Calculated properties

the aqueous cleavage of the Si-O bond of Si(CH3)3-OSi(OH)3 (a cluster model of a silylated oxide or low-k film) by HF with HCl (3 additional explicit water molecules, 1 M preassociated etchant, direct pathway without adduct formation) was studied in r²SCAN-D4/SMD//B3LYP-D4 (remark: this method missed its lab check; the change with temperature is unreliable), where its log10 of the pseudo-first-order Eyring rate constant per bond in s⁻¹ at 80 °C and 1 mol/L preassociated etchant equals -2.7.